r²SCAN+rVV10 gives ZnGa2SiAs4 (P-42m) a theoretical density of 5.06 g/cm^3 and a cohesive energy of 3.43 eV/atom.
DFT-r2SCAN predicts that TaNiPt (I4mm, tetragonal) has a theoretical density of 16.48 g/cm^3, an energy above the convex hull of competing phases of 1 meV atom⁻¹, a cohesive energy of 6.68 eV/atom and an electronic DOS g(E_F) of 0.41 per eV per atom.
DFT-r2SCAN gives SrPdZn (Pnma, orthorhombic) a theoretical density of 6.46 g/cm^3, an energy above the convex hull of competing phases of -11 meV atom⁻¹, a cohesive energy of 3.02 eV/atom and an electronic DOS g(E_F) of 0.37 per eV per atom.
DFT-PBEsol gives Cu2ZnGa (Fm-3m, cubic) a theoretical density of 8.63 g/cm^3 and an electronic DOS g(E_F) of 0.18 per eV per atom.
DFT-r2SCAN predicts that CaY2H4O2 (C2/m, monoclinic) has a theoretical density of 3.65 g/cm^3 and a cohesive energy of 4.67 eV/atom.
DFT-r2SCAN predicts that Li2BeSiTe4 (Pc, monoclinic) has a theoretical density of 4.21 g/cm^3 and a cohesive energy of 3.19 eV/atom.
r²SCAN+rVV10 gives K2AuC6 (P-3m1, trigonal) a theoretical density of 3.77 g/cm^3, an energy above the convex hull of competing phases of 9 meV atom⁻¹, a cohesive energy of 5.85 eV/atom and an electronic DOS g(E_F) of 0.32 per eV per atom.
r²SCAN+rVV10 predicts that monoclinic calcium pyroniobate has a theoretical density of 4.54 g/cm^3, an energy above the convex hull of competing phases of -20 meV atom⁻¹ and a cohesive energy of 6.70 eV/atom. In the lab, it shows a density of 4.39 g/cm³.
DFT-r2SCAN predicts that Li3Pt3BeB (P-6) has a theoretical density of 10.81 g/cm^3, an energy above the convex hull of competing phases of 49 meV atom⁻¹, a cohesive energy of 4.56 eV/atom and an electronic DOS g(E_F) of 0.21 per eV per atom.
DFT-r2SCAN gives CsBaBi6 (R-3m) a theoretical density of 7.97 g/cm^3, an energy above the convex hull of competing phases of 112 meV atom⁻¹, a cohesive energy of 2.38 eV/atom and an electronic DOS g(E_F) of 0.57 per eV per atom.
DFT-r2SCAN predicts that ThCu2Si2 (I4/mmm, tetragonal) has a theoretical density of 8.35 g/cm^3, a cohesive energy of 5.21 eV/atom and an electronic DOS g(E_F) of 0.266 per eV per atom.
r²SCAN+D4 predicts that GaTeI (P2_1/c, monoclinic) has a theoretical density of 5.03 g/cm^3 and an energy above the convex hull of competing phases of -34 meV atom⁻¹. Experimentally, GaTeI (phase not stated) has a density of 4.75 g/cm³.